Computed values

Formula	System	Functional	Remark	Energy (enthalpy) relative to AbBcA BaCcB stacking [meV per unit cell]	Interlayer spacing between the facing atomic planes [Å]
bilayer of α-In2Se3-type In2S3 (fourfold side up) on α-In2Se3-type In2S3 (fourfold side down) midway between AbBcA BaCcB and AbBcA CbAaC stacking	out-of-plane pressure of 4 GPa, stacking labeled bottom to top, anions in uppercase	r2SCAN+rVV10	not checked against measurements; a layer's own planes slip at some shifts, so it may keep its form only by symmetry	63.11	2.676